{"formula": "EtCOOH adsorbed on bare Rh(111)", "case": "associative (non-dissociative) adsorption at 1.01 nm⁻²", "xc": "vdW-DF2", "closest bonding distance of adsorbate O to surface Rh [Å]": 2.24}